DFT (PBEsol) predicts that Ba3CaO4 (Cmmm) (remark: without LO-TO splitting) has a highest-frequency Γ mode without LO–TO splitting of 433 cm^-1.
PET-OMAD-S (machine-learned potential) predicts that HfZr3P4 (Pm-3m) (remark: without LO-TO splitting) has a highest-frequency Γ mode without LO–TO splitting of 355 cm^-1.
HSEsol gives Ti3Rh (Fm-3m) (remark: not the ground state; without LO-TO splitting) a highest-frequency Γ mode without LO–TO splitting of 251 cm^-1.
HISS predicts that MnP-type PtSi (remark: without LO-TO splitting) has a highest-frequency Γ mode without LO–TO splitting of 426 cm^-1.